Calculations on [Pb(C3H4N2)(H2O)3]2+ in water (seesaw, singlet, ligand bound by 1 ring N, protonated at ring N; ligand, in any protonation state: imidazole) with B3LYP-D4/C-PCM with 12 explicit outer waters yield a ⟨r(Pb–N_ring)⟩ of 2.427 angstrom, an average Pb–OH₂ bond length of 2.530 angstrom, a hydrogen-bond number NHB (donor: solute, acceptor: outer waters) of 7 and a hydrogen-bond number NHB (donor: outer waters, acceptor: solute) of 1.